Sr5Ag [P4/mmm, no. 123] / PBEsol / lowest optical phonon at the zone centre (negative if imaginary): 35.69 cm⁻¹
LiVTe2 [P63/mmc] / PBEsol / lowest optical phonon at the zone centre (negative if imaginary): 36.82 cm⁻¹
BeAg2PbTe4 [Ama2, no. 40] / PET-MAD-S 1.6 (machine-learned potential) / lowest optical phonon at the zone centre (negative if imaginary): 27.34 cm⁻¹
MoAu2 [Immm, no. 71] / PBEsol / lowest optical phonon at the zone centre (negative if imaginary): 70.79 cm⁻¹
KAc2OsSe6 [Fm-3m, no. 225] / BEEF-vdW (remark: doubtful) / lowest optical phonon at the zone centre (negative if imaginary): -92.73 cm⁻¹
MnFeCo20Pt2 [Amm2, no. 38] / SevenNet-0 (machine-learned potential) / lowest optical phonon at the zone centre (negative if imaginary): -56.17 cm⁻¹
Ga4As3F3 [Cm, no. 8] / SevenNet-0 (machine-learned potential) / lowest optical phonon at the zone centre (negative if imaginary): 47.44 cm⁻¹
HfNb2Cr2N5 [Imm2, no. 44] / MACE-MPA-0 (machine-learned potential) / lowest optical phonon at the zone centre (negative if imaginary): -73.06 cm⁻¹
LaMnSiN [P4/nmm, no. 129] / LDA / lowest optical phonon at the zone centre (negative if imaginary): 96.91 cm⁻¹
KMg3CdP3 [Pmm2, no. 25] / r2SCAN / lowest optical phonon at the zone centre (negative if imaginary): 37.06 cm⁻¹
RuAuP [F-43m, no. 216] / PET-OMat-S (machine-learned potential) / lowest optical phonon at the zone centre (negative if imaginary): 170.7 cm⁻¹
Y2Ni2CGe2 [C2/m, no. 12] / MACE-MPA-0 (machine-learned potential) / lowest optical phonon at the zone centre (negative if imaginary): 80.95 cm⁻¹
KLi2LaBi2 [P-3m1, no. 164] / PET-OMAD-S (machine-learned potential) / lowest optical phonon at the zone centre (negative if imaginary): 64.73 cm⁻¹
SrAuTeF [P4/nmm, no. 129] / PBEsol / lowest optical phonon at the zone centre (negative if imaginary): 42.36 cm⁻¹
La4ZrN5 [I4/m, no. 87] / PET-OMAD-S (machine-learned potential) / lowest optical phonon at the zone centre (negative if imaginary): -210.9 cm⁻¹
Cu2Ti3O8 [C2/m] / SevenNet-l3i5 (machine-learned potential) / lowest optical phonon at the zone centre (negative if imaginary): 11.94 cm⁻¹
InGa5P3As3 [Pmm2] / PBEsol / lowest optical phonon at the zone centre (negative if imaginary): 57.33 cm⁻¹
In2S2Se [I41md, no. 109] / PET-OMat-S (machine-learned potential) / lowest optical phonon at the zone centre (negative if imaginary): 23.11 cm⁻¹
ZrTiNi2Ge2 [Pmn21, no. 31] / SevenNet-0 (machine-learned potential) / lowest optical phonon at the zone centre (negative if imaginary): 79.12 cm⁻¹
Ti6Co5Ni [Immm, no. 71] / MACE-MPA-0 (machine-learned potential) / lowest optical phonon at the zone centre (negative if imaginary): 56.45 cm⁻¹
Hf4Pt3Pd [Pm, no. 6] / PBEsol / lowest optical phonon at the zone centre (negative if imaginary): 67.80 cm⁻¹
YCrCo6 [P4/mmm, no. 123] / PBEsol (remark: doubtful) / lowest optical phonon at the zone centre (negative if imaginary): 90.34 cm⁻¹
WSi3C4 [R3m, no. 160] / SevenNet-l3i5 (machine-learned potential) / lowest optical phonon at the zone centre (negative if imaginary): 83.08 cm⁻¹
TiPdGe [P-6m2, no. 187] / PBEsol / lowest optical phonon at the zone centre (negative if imaginary): 88.31 cm⁻¹